Calculated properties

CdIn4As4Se (R3m, no. 160)
functional: PET-MAD-S 1.6 (machine-learned potential)
lowest optical phonon at the zone centre (negative if imaginary): 27.20 cm⁻¹
mean lattice thermal conductivity at 300 K: 8.974 W/(m K)
lattice thermal conductivity across the c axis at 300 K: 9.654 W/(m K)
mean lattice thermal conductivity at 300 K with a single isotope of each element: 9.040 W/(m K)

α-quartz GeO2
functional: PET-OMAD-S (machine-learned potential)
lowest optical phonon at the zone centre (negative if imaginary): 113.5 cm⁻¹